Calculated properties

Sr2AlTaO6 [P4/mmm], +1.5% biaxial strain in the (001) plane by PBE (remark: doubtful) → mean electron effective mass 0.44 electron masses
ReSSe [P-1] by PBE+D3(BJ) → longest distance from Se to its first shell of neighbours 2.620 Å
Ni₆As₂P [P6̄], biaxial ε∥ = +0.75%, (0001) plane by PBEsol → lattice constant a 5.990 Å, lattice constant c 3.407 Å, density 8.358 g/cm³, mean distance to the nearest neighbour 2.275 Å, shortest distance from Ni to its first shell of neighbours 2.202 Å, longest distance from Ni to its first shell of neighbours 2.879 Å
Cd3ZnTe2Se2 [Cmm2], +1.5% uniaxial strain along [010] by Stillinger-Weber (force field) → energy relative to the unstrained cell 1.333 meV/atom, uniaxial stress, positive in tension 0.959 GPa